{"compound": "Mg₃In₄Sn₄", "space_group": "C2/m", "method": "DFT-r2SCAN", "In–Sn nearest-neighbor distance [Å]": 3.07, "shortest Mg–Mg distance [Å]": 3.12, "Mg–Sn nearest-neighbor distance [Å]": 3.12}
{"compound": "K₄Mn₃F₁₂", "space_group": "I4₁/amd", "method": "r2SCAN+U", "valence-band separation Ev1 − Ev2 within the VBM spin channel [eV]": 0.20}
{"compound": "CaAgGa₂", "space_group": "Cmcm", "method": "DFT-r2SCAN", "unscreened Drude plasma energy [eV]": 4.68, "minimum principal-axis bare plasma energy ħω_p,min [eV]": 4.48, "energy of the lowest plasmon mode [eV]": 12.40, "localised surface plasmon Q factor (−ε1/ε2) for 633 nm light": 0.31, "solar absorptance αs (opaque) [%]": 38, "visible light transmittance of a 10 nm film [%]": 24}
{"compound": "Ca₃AuZn₈", "space_group": "R3m", "method": "DFT-r2SCAN", "R at λ = 450 nm [%]": 71, "R at λ = 550 nm [%]": 68, "R at λ = 633 nm [%]": 70, "R at λ = 650 nm [%]": 70}
{"compound": "Y₂AuSi₂", "space_group": "C2/m", "method": "DFT-r2SCAN", "volume dependence of the magnetic moment, ∂ln m/∂ln V": 2.03, "inverse volume compressibility [GPa]": 98.5}
{"compound": "Zr2TiNi3PdAs4", "space_group": "Pm", "method": "DFT-r2SCAN", "Zr 4d PDOS at EF (states/eV/Zr atom)": 0.22, "Ti 3d PDOS at EF (states/eV/Ti atom)": 0.42, "Ni 3d PDOS at EF (states/eV/Ni atom)": 0.17, "Pd 4d PDOS at EF (states/eV/Pd atom)": 0.067, "As 4s PDOS at EF (states/eV/As atom)": 0.005, "As 4p PDOS at EF (states/eV/As atom)": 0.068}
{"compound": "Tutton salt Tl₂Zn(SO₄)₂·6H₂O", "method": "DFT-r2SCAN", "elastic tensor component C46 [GPa]": 0.4}
{"compound": "Zr₅RhCu₄", "space_group": "P4/mmm", "method": "DFT-r2SCAN", "Zr 4d PDOS at EF (states/eV/Zr atom)": 0.88, "Rh 4d PDOS at EF (states/eV/Rh atom)": 0.56, "Cu 3d PDOS at EF (states/eV/Cu atom)": 0.13}